Crystal & System & Method & Remark & Initial-state Ga 1s core-level shift (CLS) from the mean Ga binding energy in the defect-free film [eV] & Initial-state ΔBE(Ga 1s) vs. the same atom without the defect [eV] \\
\hline
InGaZnO₄ quenched into the amorphous state at 3 K ps⁻¹ & Ga atom (bonded to 5 O; 3.71 Å from the defect) at an O vacancy (charge +2; the missing O was bonded to 2 Ga and 1 Zn; nearest metals Ga at 1.9 Å, Ga at 2.0 Å, Zn at 2.7 Å, Zn at 2.8 Å and Zn at 3.2 Å) & DFT (r2SCAN) & not checked against measurements; a learned potential made the glass; without the cell's charged background, about 0.2 eV higher per unit of positive charge; with the core hole its sign may differ & 0.33 & 0.01 \\